Calculated properties

monoclinic Ca<sub>4</sub>Ta<sub>2</sub>O<sub>9</sub> in #14, tantalum-site vacancy, at (0.17, 0.51, 0.34) on a 4e lattice site by r²SCAN with HSE06 band edges => number of unpaired electrons per defect of charge +3 2, number of unpaired electrons per defect of charge +2 1, number of unpaired electrons per defect of charge +1 0.00, number of unpaired electrons per defect of charge 0 1, number of unpaired electrons per defect of charge -1 0.00, number of unpaired electrons per defect of charge -3 0.00
rhombohedral MgGa<sub>2</sub>Se<sub>2</sub>S<sub>2</sub> in #166, sulfur-site vacancy by r²SCAN+rVV10 with HSE06 band edges (remark: further charges may be stable) => number of unpaired electrons per defect of charge +2 0.00, number of unpaired electrons per defect of charge +1 1, number of unpaired electrons per defect of charge 0 0.00
trirutile Li<sub>2</sub>GeF<sub>6</sub>, fluorine-site vacancy, 4f position, fractional coordinates 0.28, 0.28, 0 by r²SCAN with HSE06 band edges => number of unpaired electrons per defect of charge +1 0.00, number of unpaired electrons per defect of charge 0 1, number of unpaired electrons per defect of charge -1 0.00
hexagonal Ba<sub>4</sub>Nb<sub>2</sub>O<sub>9</sub> in #176, molybdenum incorporated on the niobium sublattice by r²SCAN with HSE06 band edges (remark: further charges may be stable; Its formation energy is below zero at every Fermi level, so either the crystal takes up this defect in bulk, or a competing phase that would limit it isn't listed) => number of unpaired electrons per defect of charge +1 0.00, number of unpaired electrons per defect of charge 0 1, number of unpaired electrons per defect of charge -1 0.00